First-principles data

BBrCa2N2 [R-3m, no. 166] by r²SCAN -> hole mass (in the ab plane) 4.2 m_e
BiF7Tl4 [C2/m, no. 12] by r²SCAN+rVV10 -> hole mass (along b) 2.2 m_e, hole mass (at 4° from c) 5.2 m_e, hole mass (at 4° from the normal to the bc plane) 25 m_e
O12Pb2V5 [P2/c, no. 13] by r²SCAN+U -> hole mass (at 5° from the normal to the bc plane) 5.0 m_e, hole mass (along b) 9.8 m_e, hole mass (at 5° from c) 14 m_e
FrNa2PS4 [I-42m] by r²SCAN+rVV10 -> hole mass (in the ab plane) 1.6 m_e, hole mass (along c) 2.5 m_e
CrLi4O6Si [C2, no. 5] by r²SCAN+U -> hole mass (at 5° from [101]) 1.9 m_e, hole mass (along b) 3.5 m_e, hole mass (at 4° from [10−1]) 5.7 m_e
HgKNaS2 [Cmme, no. 67] by r²SCAN+rVV10 -> hole mass (along b) 0.88 m_e, hole mass (along c) 2.7 m_e, hole mass (along a) 6.1 m_e
IrNiO6Sr [P312, no. 149] by r²SCAN+U -> hole mass (in the ab plane) 30 m_e, hole mass (along c) 23 m_e
La4Cu3MoO12 [P21/m] by r²SCAN -> hole mass (along b) 6.6 m_e, hole mass (along c) 8.9 m_e
Ag2HgSe2SiTe2 [C2, no. 5] by r²SCAN+rVV10 -> hole mass (at 6° from the normal to the ab plane) 0.61 m_e, hole mass (along b) 0.64 m_e, hole mass (at 6° from a) 1.4 m_e
MgO7Si2Sr2 [P21/c, no. 14] by r²SCAN -> hole mass (at 10° from c) 3.7 m_e, hole mass (along b) 5.6 m_e, hole mass (at 10° from the normal to the bc plane) 18 m_e
BaCdOPo [P63mc, no. 186] by r²SCAN+rVV10 -> hole mass (in the ab plane) 0.49 m_e, hole mass (along c) 5.1 m_e
AgAuCl6Fr2 [I4/mmm, no. 139] by r²SCAN+rVV10 -> hole mass (in the ab plane) 0.48 m_e, hole mass (along c) 0.52 m_e
Cs2ZnSiO4 [Cmc21] by r²SCAN -> hole mass (along c) 6.8 m_e, hole mass (along a) 8.0 m_e, hole mass (along b) 22 m_e
C8H24FeN2Se10Sn4 [I-4, no. 82] by r²SCAN+rVV10 -> hole mass (in the ab plane) 2.0 m_e, hole mass (along c) 12 m_e
C17H15NO4 [P1, no. 1] by r²SCAN+rVV10 -> hole mass (at 19° from b) 11 m_e, hole mass (at 24° from the normal to the bc plane) 19 m_e, hole mass (at 15° from [1−11]) 25 m_e
Tl2(SeH)Cl [P21/m] by r²SCAN+rVV10 -> hole mass (along b) 0.33 m_e, hole mass (at 6° from the normal to the bc plane) 0.60 m_e, hole mass (at 6° from c) 1.5 m_e
AgNp3O12Tl2 [R-3m, no. 166] by r²SCAN -> hole mass (in the ab plane) 3.4 m_e, hole mass (along c) 3.9 m_e
La3N5W [I4/mcm, no. 140] by r²SCAN -> hole mass (in the ab plane) 0.67 m_e, hole mass (along c) 4.9 m_e
Ba3LaO6Rh [R-3c, no. 167] by r²SCAN -> hole mass (in the ab plane) 6.9 m_e, hole mass (along c) 3.2 m_e
PRhTe [Pbca, no. 61] by r²SCAN -> hole mass (along b) 0.28 m_e, hole mass (along c) 0.67 m_e, hole mass (along a) 0.89 m_e
C13H14N2O2 [P-1] by r²SCAN+rVV10 -> hole mass (at 18° from [10−1]) 4.5 m_e, hole mass (at 15° from [110]) 6.5 m_e, hole mass (at 28° from [1−11]) 11 m_e
BiBr6Cs2Na [P21/c, no. 14] by r²SCAN+rVV10 -> hole mass (at 6° from the normal to the ab plane) 2.3 m_e, hole mass (along b) 3.8 m_e, hole mass (at 6° from a) 4.4 m_e
Li8Se6Th [R-3, no. 148] by r²SCAN -> hole mass (in the ab plane) 2.1 m_e, hole mass (along c) 2.5 m_e
NNbO [P1, no. 1] by r²SCAN -> hole mass (at 2° from the normal to the bc plane) 0.76 m_e, hole mass (at 2° from b) 3.6 m_e, hole mass (along c) 26 m_e